Relaxed structures from a DFT study of Ti at the coincidence interface of Ru(0001) with N-terminated WC-type TaN(0001)

They can include metastable forms and reference structures, such as a clean host or a free molecule. Learned potentials proposed many of the starting structures, and made any amorphous part.

A periodic cell (N52Ru95Ta39Ti), relaxed in r2SCAN with the first 42 atoms held:
187
Lattice="10.8172 0 0 -5.4086 9.368 0 -5.4086 3.1227 22.3276" pbc="T T T"
Ta 5.382 3.135 19.034
Ta -2.513 3.827 19.01
Ta 0.411 4.533 19.034
Ta 3.305 5.283 19.022
Ta -4.585 6.02 19.01
Ta -1.65 6.718 19.01
Ta 1.244 7.453 19.029
Ta -6.669 8.159 19.029
Ta -3.723 8.896 19.034
Ta -0.824 9.621 19.022
Ta -8.732 10.321 19.029
Ta -5.82 11.028 19.022
Ta -2.916 11.767 19.061
N -2.916 5.522 20.111
N -0.888 3.342 20.158
N -5.817 4.856 20.158
N -0.02 6.228 20.165
N -4.975 7.676 20.165
N -2.042 8.367 20.158
N -9.161 12.029 20.165
N 2.049 4.13 20.273
N 2.893 6.957 20.268
N 0.831 9.142 20.268
N -7.063 9.834 20.268
N -4.194 10.517 20.273
N -1.194 11.285 20.273
Ru 2.553 5.537 21.945
Ru -0.228 10.146 21.945
Ru -5.663 10.25 21.945
Ru 3.923 3.107 22.012
Ru 1.165 3.283 22.012
Ru -6.988 7.843 22.005
Ru 1.131 7.888 22.005
Ru -8.298 10.202 22.005
Ru -3.017 10.175 22.012
Ru -4.207 3.129 22.051
Ru -1.509 3.239 22.06
Ru -5.596 5.445 22.06
Ru -2.916 5.522 22.095
Ru -0.198 5.599 22.051
Ru -4.342 7.836 22.051
Ru -1.642 7.881 22.06
Ru -2.899 5.52 1.738
Ru -0.204 0.825 1.786
Ru 2.502 0.833 1.807
Ru 5.225 0.831 1.786
Ru 7.932 0.826 1.752
Ru -1.542 3.175 1.754
Ru 1.157 3.18 1.8
Ru 3.864 3.168 1.799
Ru 6.587 3.163 1.759
Ru -0.199 5.542 1.761
Ru 2.507 5.528 1.79
Ru 5.215 5.512 1.753
Ru -4.27 7.844 1.758
Ru 3.851 7.849 1.752
Ru -1.55 7.862 1.752
Ru 1.156 7.873 1.753
Ru -0.164 2.381 3.917
Ru 2.53 2.382 3.926
Ru 5.231 2.387 3.916
Ru 7.948 2.382 3.879
Ru -1.524 4.729 3.867
Ru 1.177 4.727 3.904
Ru 3.876 4.723 3.901
Ru 6.584 4.726 3.866
Ru -2.885 7.078 3.882
Ru -0.177 7.081 3.882
Ru 2.522 7.074 3.904
Ru 5.223 7.065 3.884
Ru -4.229 9.41 3.909
Ru -1.532 9.421 3.906
Ru 1.183 9.418 3.902
Ru 3.885 9.405 3.908
Ru -1.501 3.163 6.041
Ru 6.617 3.161 6.038
Ru -2.86 5.503 6.019
Ru -0.156 5.508 6.039
Ru 5.257 5.501 6.037
Ru -4.216 7.843 6.048
Ru -1.502 7.844 6.043
Ru 1.202 7.847 6.041
Ru 3.9 7.843 6.045
Ru -0.141 10.182 6.049
Ru 2.557 10.184 6.05
Ru 1.197 3.167 6.064
Ru 3.902 3.161 6.062
Ru 2.547 5.512 6.054
Ru -5.56 10.182 6.062
Ru -2.86 10.182 6.102
Ru 7.987 2.37 8.146
Ru -1.489 4.718 8.138
Ru 6.626 4.717 8.134
Ru -2.848 7.059 8.131
Ru 2.573 2.347 8.207
Ru -0.119 2.364 8.185
Ru 5.282 2.364 8.161
Ru 1.227 4.723 8.194
Ru 3.914 4.732 8.178
Ru -0.116 7.053 8.162
Ru 2.565 7.062 8.203
Ru 5.264 7.06 8.165
Ru -4.177 9.409 8.232
Ru -1.495 9.418 8.195
Ru 1.229 9.392 8.19
Ru 3.926 9.394 8.196
Ru 4.006 3.083 10.198
Ru 6.705 3.1 10.196
Ru -1.404 3.209 10.211
Ru 1.275 3.215 10.247
Ru 5.281 5.402 10.225
Ru -2.856 5.502 10.18
Ru -0.148 5.56 10.223
Ru -4.263 7.768 10.233
Ru -1.557 7.824 10.178
Ru 2.594 5.452 10.329
Ru 3.95 7.795 10.285
Ru 1.174 7.856 10.309
Ru -5.517 10.249 10.312
Ru -0.066 10.169 10.258
Ru 2.658 10.214 10.266
Ti -2.708 10.123 10.774
N 2.852 6.968 11.946
N 4.034 1.936 11.986
N 1.998 4.114 12.034
N -2.15 8.467 12.045
N 0.774 9.142 11.993
N -7.116 9.867 12.019
N -4.232 10.557 12.025
N 6.973 2.694 12.124
N -0.927 3.354 12.136
N 4.962 4.85 12.114
N -0.06 6.22 12.103
N -5.016 7.708 12.099
N -2.945 5.547 12.151
Ta 3.265 5.3 13.241
Ta 1.197 7.466 13.237
Ta -6.714 8.18 13.237
Ta 2.023 10.337 13.232
Ta 2.428 2.432 13.273
Ta 5.313 3.134 13.255
Ta -2.56 3.851 13.255
Ta 0.365 4.558 13.261
Ta -4.62 6.036 13.255
Ta -1.697 6.771 13.253
Ta -3.801 8.903 13.293
Ta -0.874 9.629 13.252
Ta -5.87 11.04 13.27
N -3.794 2.651 14.736
N -0.872 3.356 14.748
N 2.034 4.096 14.736
N 4.942 4.814 14.734
N -2.943 5.54 14.745
N -0.034 6.259 14.731
N 2.869 6.976 14.705
N -5.035 7.696 14.742
N -2.104 8.428 14.739
N 0.8 9.141 14.714
N -7.112 9.85 14.718
N -4.198 10.576 14.749
N -1.298 11.304 14.732
Ta 5.372 3.13 16.14
Ta -2.528 3.846 16.136
Ta 0.385 4.567 16.144
Ta 3.293 5.291 16.137
Ta -4.609 6.012 16.136
Ta -1.688 6.735 16.134
Ta 1.22 7.454 16.134
Ta -6.689 8.171 16.136
Ta -0.857 9.619 16.137
Ta 2.051 10.335 16.134
Ta -5.853 11.05 16.146
Ta 2.465 2.41 16.155
Ta -3.771 8.896 16.15
N -3.768 2.64 17.538
N -0.85 3.349 17.537
N 4.955 4.813 17.534
N -2.933 5.529 17.519
N -0.014 6.25 17.537
N -5.016 7.691 17.539
N -2.084 8.421 17.535
N 2.054 4.079 17.562
N 2.883 6.969 17.555
N 0.82 9.139 17.554
N -7.089 9.841 17.557
N -4.168 10.57 17.566
N -1.271 11.301 17.561

A periodic cell (N52Ru95Ta39Ti), relaxed in r2SCAN with the first 42 atoms held:
187
Lattice="10.8172 0 0 -5.4086 9.368 0 -5.4086 3.1227 22.3276" pbc="T T T"
Ta 5.382 3.135 19.034
Ta -2.513 3.827 19.01
Ta 0.411 4.533 19.034
Ta 3.305 5.283 19.022
Ta -4.585 6.02 19.01
Ta -1.65 6.718 19.01
Ta 1.244 7.453 19.029
Ta -6.669 8.159 19.029
Ta -3.723 8.896 19.034
Ta -0.824 9.621 19.022
Ta -8.732 10.321 19.029
Ta -5.82 11.028 19.022
Ta -2.916 11.767 19.061
N -2.916 5.522 20.111
N -0.888 3.342 20.158
N -5.817 4.856 20.158
N -0.02 6.228 20.165
N -4.975 7.676 20.165
N -2.042 8.367 20.158
N -9.161 12.029 20.165
N 2.049 4.13 20.273
N 2.893 6.957 20.268
N 0.831 9.142 20.268
N -7.063 9.834 20.268
N -4.194 10.517 20.273
N -1.194 11.285 20.273
Ru 2.553 5.537 21.945
Ru -0.228 10.146 21.945
Ru -5.663 10.25 21.945
Ru 3.923 3.107 22.012
Ru 1.165 3.283 22.012
Ru -6.988 7.843 22.005
Ru 1.131 7.888 22.005
Ru -8.298 10.202 22.005
Ru -3.017 10.175 22.012
Ru -4.207 3.129 22.051
Ru -1.509 3.239 22.06
Ru -5.596 5.445 22.06
Ru -2.916 5.522 22.095
Ru -0.198 5.599 22.051
Ru -4.342 7.836 22.051
Ru -1.642 7.881 22.06
Ru -2.926 5.526 1.735
Ru -0.232 0.836 1.79
Ru 2.474 0.843 1.801
Ru 5.197 0.839 1.79
Ru 7.903 0.837 1.763
Ru -1.57 3.184 1.754
Ru 1.133 3.19 1.802
Ru 3.838 3.178 1.802
Ru 6.56 3.173 1.761
Ru -0.224 5.55 1.76
Ru 2.479 5.538 1.791
Ru 5.185 5.522 1.753
Ru -4.3 7.852 1.757
Ru -1.578 7.869 1.752
Ru 1.129 7.882 1.752
Ru 3.822 7.86 1.753
Ru -0.23 2.404 3.913
Ru 2.467 2.408 3.93
Ru 5.175 2.407 3.916
Ru 7.888 2.402 3.888
Ru 1.116 4.749 3.907
Ru 3.814 4.742 3.908
Ru 6.523 4.745 3.867
Ru -1.582 4.751 3.866
Ru -2.944 7.094 3.864
Ru -0.235 7.1 3.883
Ru 2.462 7.095 3.917
Ru 5.165 7.085 3.881
Ru -4.292 9.434 3.902
Ru -1.593 9.441 3.901
Ru 1.122 9.44 3.909
Ru 3.822 9.428 3.912
Ru -1.599 3.194 6.039
Ru 6.512 3.193 6.038
Ru -2.954 5.537 6.016
Ru -0.252 5.543 6.04
Ru 5.157 5.538 6.038
Ru -4.315 7.873 6.038
Ru -1.606 7.877 6.032
Ru 1.104 7.88 6.048
Ru 3.799 7.878 6.049
Ru -0.261 0.848 6.061
Ru 5.156 0.852 6.051
Ru 1.095 3.199 6.074
Ru 3.812 3.192 6.071
Ru 2.452 5.545 6.069
Ru -2.966 10.215 6.064
Ru 2.453 10.216 6.072
Ru -1.616 4.761 8.136
Ru 6.499 4.762 8.138
Ru -2.97 7.097 8.133
Ru -0.279 2.402 8.201
Ru 2.437 2.414 8.194
Ru 5.165 2.398 8.198
Ru 7.845 2.405 8.166
Ru 1.096 4.772 8.193
Ru 3.788 4.763 8.189
Ru -0.257 7.103 8.156
Ru 2.444 7.112 8.211
Ru 5.137 7.106 8.159
Ru -4.339 9.443 8.193
Ru -1.614 9.444 8.173
Ru 1.098 9.437 8.186
Ru 3.777 9.459 8.216
Ru 3.811 3.13 10.214
Ru 6.524 3.187 10.228
Ru 1.12 3.266 10.229
Ru -2.956 5.535 10.181
Ru 5.159 5.456 10.218
Ru -0.262 5.621 10.218
Ru -4.386 7.833 10.216
Ru -1.698 7.921 10.209
Ru -3.071 10.233 10.233
Ru -1.53 3.288 10.25
Ru 2.48 5.503 10.332
Ru 3.803 7.815 10.307
Ru 1.04 7.887 10.272
Ru -0.373 10.221 10.343
Ru -5.671 10.261 10.342
Ti 2.359 10.281 10.524
N 0.936 9.198 11.92
N 4.234 1.905 12.013
N 2.089 4.095 12.011
N 2.952 6.941 12
N -7.045 9.834 11.99
N -4.136 10.524 12.031
N 7.12 2.525 12.055
N -0.838 3.346 12.114
N 5.037 4.838 12.118
N 0.021 6.196 12.105
N -4.916 7.683 12.124
N -2.016 8.363 12.127
N -2.878 5.508 12.153
Ta 2.536 2.389 13.221
Ta 5.444 3.115 13.238
Ta 3.342 5.271 13.248
Ta 1.282 7.446 13.236
Ta -0.78 9.601 13.246
Ta -2.487 3.805 13.252
Ta 0.451 4.529 13.259
Ta -4.546 5.996 13.264
Ta -1.611 6.71 13.258
Ta -6.629 8.152 13.25
Ta -3.698 8.892 13.263
Ta 2.134 10.299 13.303
Ta -5.788 11.023 13.264
N -3.728 2.63 14.74
N -0.809 3.335 14.736
N 2.101 4.064 14.725
N 5.004 4.798 14.74
N 0.028 6.233 14.735
N 2.927 6.954 14.71
N -4.974 7.682 14.744
N -2.042 8.406 14.744
N 0.856 9.113 14.719
N -7.036 9.828 14.734
N -4.126 10.559 14.73
N -1.225 11.286 14.712
N -2.891 5.508 14.752
Ta 2.513 2.393 16.14
Ta 5.419 3.117 16.137
Ta -2.482 3.83 16.136
Ta 0.433 4.548 16.14
Ta 3.338 5.273 16.136
Ta -4.565 5.998 16.138
Ta -1.644 6.717 16.136
Ta 1.263 7.436 16.136
Ta -6.641 8.156 16.142
Ta -3.722 8.882 16.143
Ta -0.814 9.604 16.137
Ta -5.803 11.036 16.144
Ta 2.097 10.318 16.151
N -3.74 2.633 17.539
N -0.821 3.338 17.536
N 4.983 4.802 17.534
N -2.903 5.517 17.52
N 0.014 6.238 17.538
N -4.987 7.684 17.54
N -2.056 8.412 17.535
N 2.082 4.067 17.559
N 2.909 6.959 17.556
N 0.844 9.127 17.558
N -7.059 9.832 17.56
N -4.14 10.562 17.561
N -1.244 11.293 17.558

A periodic cell (N52Ru95Ta39Ti), relaxed in r2SCAN with the first 42 atoms held:
187
Lattice="10.8172 0 0 -5.4086 9.368 0 -5.4086 3.1227 22.3276" pbc="T T T"
Ta 5.382 3.135 19.034
Ta -2.513 3.827 19.01
Ta 0.411 4.533 19.034
Ta 3.305 5.283 19.022
Ta -4.585 6.02 19.01
Ta -1.65 6.718 19.01
Ta 1.244 7.453 19.029
Ta -6.669 8.159 19.029
Ta -3.723 8.896 19.034
Ta -0.824 9.621 19.022
Ta -8.732 10.321 19.029
Ta -5.82 11.028 19.022
Ta -2.916 11.767 19.061
N -2.916 5.522 20.111
N -0.888 3.342 20.158
N -5.817 4.856 20.158
N -0.02 6.228 20.165
N -4.975 7.676 20.165
N -2.042 8.367 20.158
N -9.161 12.029 20.165
N 2.049 4.13 20.273
N 2.893 6.957 20.268
N 0.831 9.142 20.268
N -7.063 9.834 20.268
N -4.194 10.517 20.273
N -1.194 11.285 20.273
Ru 2.553 5.537 21.945
Ru -0.228 10.146 21.945
Ru -5.663 10.25 21.945
Ru 3.923 3.107 22.012
Ru 1.165 3.283 22.012
Ru -6.988 7.843 22.005
Ru 1.131 7.888 22.005
Ru -8.298 10.202 22.005
Ru -3.017 10.175 22.012
Ru -4.207 3.129 22.051
Ru -1.509 3.239 22.06
Ru -5.596 5.445 22.06
Ru -2.916 5.522 22.095
Ru -0.198 5.599 22.051
Ru -4.342 7.836 22.051
Ru -1.642 7.881 22.06
Ru -2.914 5.515 1.736
Ru 3.838 7.847 1.749
Ru -0.218 0.824 1.796
Ru 2.488 0.832 1.8
Ru 5.211 0.828 1.79
Ru 7.918 0.826 1.752
Ru -1.559 3.174 1.752
Ru 1.147 3.179 1.799
Ru 3.851 3.166 1.802
Ru 6.577 3.161 1.76
Ru -0.213 5.54 1.76
Ru 2.494 5.526 1.789
Ru 5.2 5.512 1.755
Ru -4.287 7.841 1.757
Ru -1.565 7.859 1.752
Ru 1.14 7.871 1.752
Ru -0.198 2.381 3.903
Ru 2.498 2.381 3.933
Ru 5.203 2.384 3.904
Ru 7.921 2.377 3.894
Ru -1.554 4.728 3.865
Ru 1.146 4.726 3.905
Ru 3.842 4.718 3.903
Ru 6.556 4.721 3.867
Ru -2.914 7.07 3.865
Ru -0.205 7.079 3.881
Ru 2.489 7.069 3.901
Ru 5.195 7.062 3.892
Ru -4.264 9.407 3.905
Ru -1.559 9.418 3.901
Ru 1.15 9.415 3.904
Ru 3.856 9.399 3.911
Ru -1.555 3.154 6.038
Ru 6.569 3.151 6.044
Ru -2.91 5.494 6.019
Ru -0.206 5.504 6.041
Ru 5.208 5.492 6.036
Ru -4.262 7.83 6.039
Ru -1.555 7.837 6.037
Ru 1.151 7.843 6.042
Ru 3.845 7.835 6.043
Ru 2.501 10.178 6.044
Ru 1.152 3.16 6.057
Ru 3.858 3.15 6.068
Ru 2.498 5.505 6.058
Ru -5.618 10.176 6.081
Ru -2.905 10.181 6.054
Ru -0.194 10.179 6.058
Ru -1.555 4.71 8.137
Ru 6.562 4.702 8.14
Ru -2.904 7.041 8.135
Ru 5.196 7.045 8.144
Ru 7.929 2.348 8.17
Ru -0.195 2.354 8.183
Ru 2.49 2.358 8.201
Ru 5.216 2.357 8.187
Ru 1.155 4.715 8.193
Ru 3.845 4.71 8.177
Ru -0.192 7.056 8.168
Ru 2.492 7.053 8.196
Ru -4.279 9.388 8.171
Ru -1.543 9.39 8.184
Ru 1.151 9.391 8.203
Ru 3.865 9.383 8.203
Ru 3.891 3.054 10.228
Ru 6.646 3.103 10.221
Ru -1.481 3.203 10.221
Ru 5.208 5.391 10.217
Ru -2.906 5.487 10.185
Ru -0.21 5.557 10.228
Ru -4.347 7.765 10.192
Ru -1.647 7.861 10.225
Ru -2.964 10.155 10.211
Ru 1.216 3.215 10.251
Ru 2.521 5.427 10.31
Ru 3.864 7.72 10.273
Ru 1.104 7.84 10.303
Ru -0.247 10.173 10.315
Ru 2.558 10.198 10.292
Ti -5.616 10.126 10.555
N 4.172 1.956 12.027
N 2.051 4.12 12.027
N 2.907 6.977 11.986
N 0.825 9.154 11.97
N -7.073 9.927 12.025
N -4.235 10.635 12
N 7.021 2.687 12.125
N -0.886 3.352 12.131
N 4.999 4.873 12.127
N -0.015 6.226 12.101
N -4.961 7.741 12.097
N -2.068 8.401 12.107
N -2.919 5.54 12.157
Ta 2.486 2.423 13.24
Ta 1.247 7.474 13.237
Ta -6.675 8.193 13.24
Ta -0.833 9.639 13.243
Ta 5.374 3.153 13.263
Ta -2.521 3.849 13.262
Ta 0.408 4.564 13.256
Ta 3.305 5.31 13.252
Ta -4.587 6.053 13.255
Ta -1.656 6.745 13.257
Ta -3.74 8.939 13.252
Ta 2.077 10.337 13.251
Ta -5.838 11.07 13.312
N -3.759 2.651 14.744
N 2.068 4.091 14.728
N 4.97 4.83 14.745
N -0.002 6.26 14.736
N 2.9 6.983 14.711
N -5 7.713 14.733
N -2.077 8.432 14.736
N 0.827 9.144 14.712
N -7.088 9.851 14.735
N -4.155 10.585 14.739
N -1.261 11.311 14.73
N -0.843 3.369 14.756
N -2.921 5.542 14.752
Ta 2.491 2.412 16.148
Ta 5.395 3.136 16.143
Ta -2.507 3.85 16.14
Ta 0.41 4.569 16.143
Ta 3.315 5.295 16.138
Ta -4.588 6.021 16.135
Ta -1.667 6.738 16.135
Ta 1.241 7.457 16.135
Ta -6.666 8.176 16.138
Ta -3.746 8.902 16.14
Ta -0.837 9.623 16.136
Ta 2.071 10.337 16.141
Ta -5.829 11.054 16.154
N -3.754 2.643 17.54
N -0.836 3.352 17.539
N 4.969 4.817 17.535
N -2.919 5.532 17.52
N -0.001 6.252 17.538
N -5.001 7.697 17.538
N -2.072 8.424 17.534
N 2.068 4.08 17.561
N 2.896 6.972 17.556
N 0.831 9.139 17.556
N -7.076 9.842 17.56
N -4.153 10.572 17.564
N -1.259 11.303 17.561

A periodic cell (N52Ru95Ta39Ti), relaxed in r2SCAN with the first 42 atoms held:
187
Lattice="10.8172 0 0 -5.4086 9.368 0 -5.4086 3.1227 22.3276" pbc="T T T"
Ta 5.382 3.135 19.034
Ta -2.513 3.827 19.01
Ta 0.411 4.533 19.034
Ta 3.305 5.283 19.022
Ta -4.585 6.02 19.01
Ta -1.65 6.718 19.01
Ta 1.244 7.453 19.029
Ta -6.669 8.159 19.029
Ta -3.723 8.896 19.034
Ta -0.824 9.621 19.022
Ta -8.732 10.321 19.029
Ta -5.82 11.028 19.022
Ta -2.916 11.767 19.061
N -2.916 5.522 20.111
N -0.888 3.342 20.158
N -5.817 4.856 20.158
N -0.02 6.228 20.165
N -4.975 7.676 20.165
N -2.042 8.367 20.158
N -9.161 12.029 20.165
N 2.049 4.13 20.273
N 2.893 6.957 20.268
N 0.831 9.142 20.268
N -7.063 9.834 20.268
N -4.194 10.517 20.273
N -1.194 11.285 20.273
Ru 2.553 5.537 21.945
Ru -0.228 10.146 21.945
Ru -5.663 10.25 21.945
Ru 3.923 3.107 22.012
Ru 1.165 3.283 22.012
Ru -6.988 7.843 22.005
Ru 1.131 7.888 22.005
Ru -8.298 10.202 22.005
Ru -3.017 10.175 22.012
Ru -4.207 3.129 22.051
Ru -1.509 3.239 22.06
Ru -5.596 5.445 22.06
Ru -2.916 5.522 22.095
Ru -0.198 5.599 22.051
Ru -4.342 7.836 22.051
Ru -1.642 7.881 22.06
Ru -2.923 5.532 1.736
Ru -0.229 0.842 1.789
Ru 2.478 0.848 1.8
Ru 5.202 0.845 1.789
Ru 7.905 0.845 1.752
Ru -1.57 3.195 1.754
Ru 1.135 3.199 1.801
Ru 3.839 3.187 1.8
Ru 6.561 3.182 1.77
Ru 2.483 5.545 1.79
Ru 5.187 5.528 1.753
Ru -0.224 5.558 1.76
Ru -4.297 7.859 1.758
Ru -1.575 7.877 1.753
Ru 1.131 7.892 1.754
Ru 3.824 7.868 1.754
Ru -0.223 2.421 3.898
Ru 2.471 2.425 3.926
Ru 5.178 2.425 3.91
Ru 7.891 2.421 3.894
Ru -1.58 4.765 3.877
Ru 1.122 4.766 3.904
Ru 3.821 4.759 3.915
Ru 6.529 4.76 3.872
Ru -2.938 7.111 3.866
Ru -0.229 7.12 3.886
Ru 2.466 7.11 3.91
Ru 5.167 7.104 3.882
Ru 3.828 9.444 3.905
Ru -4.287 9.451 3.903
Ru -1.584 9.457 3.901
Ru 1.128 9.46 3.92
Ru -1.597 3.223 6.037
Ru -2.94 5.565 6.013
Ru -0.245 5.57 6.04
Ru 5.159 5.569 6.034
Ru -4.304 7.9 6.035
Ru -1.597 7.905 6.034
Ru 3.803 7.913 6.049
Ru -0.254 0.874 6.056
Ru 2.455 0.874 6.063
Ru 5.178 0.872 6.059
Ru 7.869 0.88 6.053
Ru 1.103 3.229 6.064
Ru 3.815 3.223 6.058
Ru 6.523 3.221 6.077
Ru 2.462 5.572 6.067
Ru 1.111 7.912 6.059
Ru -1.606 4.794 8.137
Ru 6.515 4.799 8.134
Ru -2.958 7.135 8.127
Ru 5.144 7.155 8.147
Ru -0.256 2.439 8.178
Ru 2.44 2.449 8.186
Ru 5.165 2.435 8.188
Ru 7.848 2.453 8.203
Ru 1.106 4.806 8.184
Ru 3.809 4.795 8.193
Ru -0.248 7.141 8.154
Ru 2.455 7.135 8.203
Ru -4.322 9.477 8.189
Ru -1.595 9.481 8.175
Ru 1.111 9.495 8.211
Ru 3.788 9.486 8.222
Ru 3.792 3.184 10.211
Ru -1.492 3.304 10.229
Ru 1.118 3.313 10.222
Ru 5.17 5.524 10.222
Ru -2.929 5.58 10.18
Ru -0.251 5.664 10.211
Ru -4.368 7.857 10.21
Ru -1.692 7.958 10.206
Ru -3.04 10.276 10.232
Ru 2.496 5.532 10.336
Ru 3.802 7.866 10.291
Ru 1.04 7.95 10.274
Ru -5.648 10.301 10.332
Ru 2.451 10.315 10.348
Ti 6.486 3.282 10.418
Ru -0.343 10.229 10.356
N 4.247 1.885 12.023
N 2.078 4.075 12.006
N 2.934 6.913 11.989
N 0.854 9.102 11.998
N -7.036 9.818 11.969
N -4.14 10.506 12.025
N 7.097 2.566 12.106
N -0.858 3.324 12.122
N 5.088 4.724 12.076
N 0.005 6.158 12.12
N -4.921 7.665 12.111
N -2.019 8.329 12.135
N -2.895 5.481 12.154
Ta 2.534 2.369 13.214
Ta 3.358 5.243 13.232
Ta 1.277 7.41 13.233
Ta -6.639 8.127 13.234
Ta -5.795 11.003 13.247
Ta 5.431 3.076 13.297
Ta -2.49 3.791 13.268
Ta 0.446 4.504 13.265
Ta -4.567 5.98 13.26
Ta -1.631 6.68 13.263
Ta -3.704 8.868 13.258
Ta -0.795 9.586 13.255
Ta 2.113 10.273 13.271
N -0.814 3.319 14.742
N 2.101 4.049 14.72
N 4.995 4.786 14.738
N 0.023 6.213 14.739
N 2.925 6.936 14.707
N -4.981 7.667 14.737
N -2.053 8.388 14.748
N 0.854 9.1 14.721
N -7.051 9.812 14.715
N -4.133 10.544 14.725
N -1.237 11.265 14.735
N -3.726 2.603 14.753
N -2.9 5.497 14.753
Ta 2.508 2.381 16.141
Ta -2.485 3.817 16.142
Ta 0.43 4.536 16.141
Ta 3.335 5.263 16.132
Ta -4.571 5.988 16.137
Ta -1.649 6.705 16.139
Ta 1.26 7.424 16.134
Ta -6.646 8.144 16.134
Ta -3.728 8.871 16.141
Ta -0.819 9.59 16.142
Ta 2.094 10.303 16.146
Ta -5.809 11.023 16.139
Ta 5.414 3.103 16.15
N -3.741 2.623 17.543
N -0.822 3.329 17.536
N 4.98 4.798 17.535
N -2.907 5.51 17.521
N 0.012 6.23 17.539
N -4.99 7.677 17.537
N -2.061 8.404 17.536
N 2.081 4.06 17.559
N 2.908 6.952 17.554
N 0.842 9.119 17.558
N -7.061 9.825 17.557
N -4.144 10.555 17.559
N -1.249 11.285 17.561
